Computed values

Q: What does r2SCAN give for Y6WO12 (R-3) (at 8 GPa)?
A: The calculated energy gap is 3.4 eV.

Task: estimate the HSE06 result for pyrochlore Y2Mo2O7 (at 5 gigapascals).
Answer: calculated energy gap 0.0 eV